When the reaction HCOOH* → HCOO* + H* on Ru(0001) precovered with 2.9 CH2CHCH2 per nm² (1.02 nm² cell) is calculated with harmonic transition-state theory on r2SCAN+rVV10//rev-vdW-DF2 (remark: the same calculation in rev-vdW-DF2 missed its lab check on clean surfaces' barriers), the log10 of the backward rate constant in s⁻¹ (300 °C, per site at unit coverages) is 0.2.